DFT results

Task: estimate the r2SCAN meta-GGA result for an O atom (bonded to 3 In and 1 Zn; to 3 In without the defect; 3.20 Å from the defect) at interstitial H (charge -1; as a hydroxyl; nearest metals Zn at 2.4 Å, Zn at 2.5 Å, In at 2.5 Å, Zn at 2.5 Å and In at 2.9 Å) in amorphous InGaZnO_x (In/Ga/Zn molar ratio 5/1/6) (remark: not checked against measurements; a learned potential made the glass; metals trap two of the electrons, and in HSE06 such forms are almost never as stable as charge +1; includes a lasting rearrangement of the glass; without the cell's charged background, about 0.2 eV higher per unit of positive charge; with the core hole its sign may differ).
Answer: O 1s binding energy shift in the initial-state approximation, relative to the O mean in the pristine film -0.55 eV and defect-induced initial-state shift in the O 1s binding energy of the same atom -0.18 eV

Q: What does LAK on r2SCAN geometries give for a Zn atom (bonded to 4 O at 1.87 to 2.13 Å) in amorphous InGaZnO_x (In/Ga/Zn molar ratio 2/1/2) (quenched structure 2, no defects) (remark: such values missed their lab check; a learned potential made the glass)?
A: The nuclear quadrupole coupling constant C_Q of ⁶⁷Zn is -30.4 MHz.

Q: What does r2SCAN-D4//ωB97X-D3(BJ) give for the gas-phase dissociation SiF3(dmae) → SiF3 + dmae (dmae: 2-dimethylaminoethoxo) (remark: not checked against measurements)?
A: The 0 K bond dissociation energy is 5.08 eV.

Q: What does HSE06 hybrid DFT give for a threefold-coordinated C atom with one dangling bond and three Si neighbours, near the interface between SiO2 and 4H-SiC(1-100) (distance 1.4 Å from interface 2 into 4H-SiC) (remark: one site in one model; this method missed its lab check)?
A: The A_iso(C-13) at the site of maximum spin density, q = 0 is 95.4 MHz.

Q: What does r2SCAN ΔSCF on r2SCAN+rVV10 geometries give for an N atom (in C6H19HfN4; bonded to 2 C and Hf; one of 2 alike) of the adsorbed product of the step O-Hf(NEtMe)3* + N2H4 → O-Hf(NEtMe)2(NHNH2)* + HNEtMe (earlier: Hf(NEtMe)4 binds at O-H and loses NEtMe as HNEtMe) on (101) surface of α-cristobalite SiO2 with a single-silanol density of 4.9 nm⁻² (θ = 0.61 nm⁻²) (remark: not checked against measurements; the product may have lower forms)?
A: The N 1s core-electron binding energy (CEBE) relative to that of N with 2 C and one Hf as bonded neighbors in the free TEMAH molecule is 0.25 eV, the initial-state N 1s binding energy shift with respect to N bound to 2 C and Hf in gaseous TEMAH is 0.68 eV and the ΔBE_final-state(N 1s) relative to N bonded to 2 C and Hf in TEMAHf(g) is -0.43 eV.

Task: estimate the r2SCAN+rVV10 result for SrZrO3 with the perovskite structure (Pnma phase, (001) film biaxially strained by +3%) (remark: not checked against measurements).
Answer: average distance from Sr to its bonded neighbors 2.727 angstrom, shortest Sr bond length 2.555 angstrom, Sr-site ECoN 8, maximum displacement d_max of Sr from its ideal site 0.16 angstrom, average distance from Zr to its bonded neighbors 2.119 angstrom and shortest Zr bond length 2.072 angstrom

Q: What does r2SCAN+rVV10 give for the reaction Ta(NMe2)5 → Ta(NMe2)4* + NMe2* (Ta(NMe2)5 = pentakis(dimethylamido)tantalum) at a full inhibitor layer of butanethiol (bound by BuSH → C4H9S* + ½ H2; 6.1 per nm²) on Cu(111) (clean surface) (A = 1.48 nm² per cell) (remark: not checked against measurements; a product has no bond to the surface, and might desorb; a surface atom is drawn up, over an unknown barrier)?
A: The reaction energy before product desorption, relative to the separated reactants is 2.50 eV.

Q: What does r2SCAN ΔSCF give for a Zn atom (neighbours O at 1.87, 1.96 and 2.06 Å; H at 1.65 Å; nearest metal Ga at 2.76 Å; 1.65 Å from the defect) at an O vacancy holding one H (charge +1; as H on metal; the missing O was bonded to 2 In and 2 Zn; nearest metals Zn at 1.7 Å, In at 2.3 Å, Zn at 2.4 Å, In at 2.8 Å and Zn at 4.3 Å) in low-density a-InGaZnO4 model with ρ = 5.24 g·cm⁻³ (remark: not checked against measurements; a learned potential made the glass; includes a lasting rearrangement of the glass; without the cell's charged background, about 0.2 eV higher per unit of positive charge)?
A: The Zn 2p core-level shift (CLS) from the mean Zn binding energy in the pristine film is 0.46 eV.

Task: estimate the DFT (PBEsol) result for Nb in Im-3m (fully relaxed (123)[-1-11] shear deformation).
Answer: true (Cauchy) shear stress when sheared by 1.4% 0.47 GPa, true (Cauchy) shear stress when sheared by 2.4% 0.66 GPa, true (Cauchy) shear stress when sheared by 3% 0.70 GPa, true (Cauchy) shear stress when sheared by 3.5% 0.74 GPa, true (Cauchy) shear stress when sheared by 7% 2.19 GPa and true (Cauchy) shear stress when sheared by 10.5% 3.99 GPa

Q: What does rev-vdW-DF2 give for ligand loss from Al(N(CH3)2)2I* to give Al(N(CH3)2)I* and N(CH3)2* on aluminum-terminated γ-TiAl(110) (remark: this method missed its lab check)?
A: The Ea from the adsorbed reactant is 0.77 eV and the TS energy vs. gas-phase reactant is -2.15 eV.

Q: What does PBE0-D3(BJ) give for gaseous SiBr2Cl2?
A: The electric dipole moment is 0.20 D, the orbital energy of the HOMO, ε_HOMO is -8.80 eV, the calculated HOMO-LUMO gap (E_LUMO − E_HOMO) is 7.43 eV, the ZPE is 16.5 kJ/mol and the S° at 298 K is 369 J/(mol K).

Q: What does rev-vdW-DF2 give for CHCHCHC adsorbed on Al-terminated Al3Ti(110) (remark: this method missed its lab check)?
A: The formation energy relative to CH4(g) and H2(g) is 4.52 eV.